Crystal; Space group; Functional; min. optical phonon freq. at Γ (imag. as negative) [cm⁻¹]
Mg7Ga; Fm-3m; LDA; 94.12